| Compound | Space group | System | Theory | Work function Φ [eV] |
|---|---|---|---|---|
| LaAgSb2(100) | P4/nmm, tetragonal | 6.6 Å thin film | GGA-PBEsol | 4.12 |
| BaPd5Ga2(100) | Immm, orthorhombic | 9.9 Å thin film | GGA-PBEsol | 3.66 |
| RuCo6(10-11) | R-3, rhombohedral | 4.1 Å thin film | r²SCAN | 4.31 |
| Sc3SeS2(001) | Immm, orthorhombic | 22.2 Å thin film | GGA-PBEsol | 3.11 |